Computed values

According to r²SCAN+rVV10, Ba4PI2Br (space group No. 10) has a reflectance at 450 nm of 13 %, a reflectance at 550 nm of 10 %, a reflectance at 633 nm of 3 % and a reflectance at 650 nm of 3 %. At the r²SCAN+rVV10 level, Ti5P2Te4 (space group No. 166) shows a reflectance at 450 nm of 46 %, a reflectance at 550 nm of 47 %, a reflectance at 633 nm of 48 % and a reflectance at 650 nm of 48 %.